{"formula": "single Nb adatom on a MoS2 monolayer", "xc": "r2SCAN+rVV10", "closest S separation at the energetically most favourable adsorption site [angstrom]": 2.37, "zad − z_top(clean) at the lowest-energy site [angstrom]": 1.44, "q_Bader at the most stable adsorption site [e]": 1.11, "abs(μ_spin) on the adatom (Hirshfeld, lowest site) [μB]": 2.63}